First-principles data

SiO2(101) (α-cristobalite, 4.9 single silanols/nm²), band of the Si-O stretch of OH bonded to Ir and Si (one mode per cell) at the reacting site after the step O-H* + Ir(EtCp)(cod) → O-Ir(cod)* + EtCpH (cod = 1,5-cyclooctadiene), 1.6 nm² supercell by rev-vdW-DF2 (remark: the product may have lower forms) → mean length of the stretching bonds 1.682 Å